| crystal | symmetry | functional | lattice constant a [angstrom] | c-axis lattice parameter [angstrom] | mass per unit volume [g/cm^3] | ⟨dNN⟩ [angstrom] | shortest bond length from Nb to its first coordination sphere [angstrom] | largest Nb–ligand distance in the first coordination shell [angstrom] |
|---|---|---|---|---|---|---|---|---|
| Nb2TaZr2N5 | R3m | PBEsol | 3.149 | 38.35 | 9.367 | 2.206 | 2.199 | 2.224 |